First-principles data

crystal & case & theory & remark & P 2p3/2 binding energy (referenced to the Fermi level, calibrated to one measured line) [eV] \\
\hline
bare Cu(111) surface & P atom (bonded to O and 3 Cl) of intact adsorbed POCl3, adsorbed at an areal density of 1.14/nm² & RPBE ΔSCF on r2SCAN+rVV10 geometries & its lab check passed, but had no case like this; at best metastable, as a reacted form is lower & 133.38 \\